First-principles data

- MnP2SnSeS5, sheet: DFT-LDA (remark: doubtful: the cell and its end members may not have kept one structure) ΔE_mix vs. isostructural 2D MnP2SnS6 and 2D MnP2SnSe6 1.048 meV per atom
- zirconium(IV) telluride (ZrTe2) [P-3m1], Br_Te center, (0001)-oriented, in-plane biaxial strain of -0.75%, 1 of 18 sites doped: DFT-LDA (remark: doubtful: it includes the strain energy of another functional's geometry) substitution energy -1.33 eV
- TaNbN2 [P-6m2], V substituting for Ta, 25% V: GGA-PBE density of electronic states g(E) within roughly 0.4 eV on either side of the Fermi level 0.219 states/eV per atom
- MgFeClI3, sheet: GGA-PBE highest spin moment of any atom 3.423 μB
- SrCa2F6 [C2/m]: WC theoretical band-gap energy 6.89 eV
- Hg2P3Cl(001) surface [C2/c], t_film = 15.0 Å: GGA-PBEsol mean NN distance 2.393 Å, extent of the slab's atomic coordinates along the surface normal 14.01 Å, separation of the closest pair of atoms 2.159 Å
- Ti3InN4 [Pm-3m], O_N center (next to 6 Ti), 1-in-16 replacement: MACE-MPA-0 (machine-learned potential) substitution energy -1.90 eV
- In2Al3GaN6 [Cm]: GGA-PBE theoretical band-gap energy 1.40 eV